| Compound | Symmetry | Functional | Mean energy of a set of vacancies [eV] |
|---|---|---|---|
| Fe₂Pt | I4/mmm | r2SCAN | 1.58 |
| C14 SrMg₂ | P6₃/mmc | r2SCAN | 1.14 |
| Ni₃Ga | P6₃/mmc | r2SCAN | 1.47 |
| Ho₂AuIn₃ | P3m1 | r2SCAN | 1.20 |